DFT results

- WFe4Zn (F-43m), V_Fe⁰, 24 atoms/cell: DFT-PBEsol density of states within about 0.4 eV of the Fermi energy 0.958 states/eV per atom, degree of spin polarisation around EF -7.11 %, net spin magnetic moment per cell 19.24 μ_B, maximum local spin moment 1.508 μ_B
- Y4ScS5 (I4/mmm): r2SCAN+SOC density of states within about 0.4 eV of the Fermi energy 0.471 states/eV per atom
- BaAg3Te3 (R-3), V_Ag⁰, 28 atoms/cell: DFT-PBEsol density of states within about 0.4 eV of the Fermi energy 0.657 states/eV per atom
- MnRu5Al4 (P4/mmm), Mn_Al⁰ (site 2 of 2), 40 atoms/cell: DFT-r2SCAN density of states within about 0.4 eV of the Fermi energy 0.611 states/eV per atom, degree of spin polarisation around EF 25.67 %, maximum local spin moment 3.226 μ_B
- Ca2InBi5 (I4/mmm), neutral In-on-Bi antisite (next to 8 Bi and 4 Ca), 32-atom cell: optB88-vdW density of states within about 0.4 eV of the Fermi energy 0.507 states/eV per atom
- ScBiSe (P4/nmm), O_i⁰, 24 atoms/cell: DFT (LDA) density of states within about 0.4 eV of the Fermi energy 0.409 states/eV per atom
- Ta2Sn3S2Se8 (P3m1): vdW-DF3-opt1 density of states within about 0.4 eV of the Fermi energy 0.316 states/eV per atom
- CoNi2Sb (P4/mmm): SG4 density of states within about 0.4 eV of the Fermi energy 0.900 states/eV per atom
- MnAl (P4/mmm), Pb_Al, sublattice concentration 1/16: DFT-r2SCAN density of states within about 0.4 eV of the Fermi energy 0.506 states/eV per atom, degree of spin polarisation around EF -39.26 %, net spin magnetic moment per cell 41.3 μ_B, maximum local spin moment 2.726 μ_B
- Pd5Cu5B2 (F-43m), Ga_B, sublattice concentration 1/4: rMS-RPBEl density of states within about 0.4 eV of the Fermi energy 0.315 states/eV per atom
- ZrTi4N5 (I4/m): rSCAN density of states within about 0.4 eV of the Fermi energy 0.420 states/eV per atom
- A15 Mo3Sn (Pm-3n), Ga_Mo, sublattice concentration 1/24: DFT-PBEsol density of states within about 0.4 eV of the Fermi energy 0.590 states/eV per atom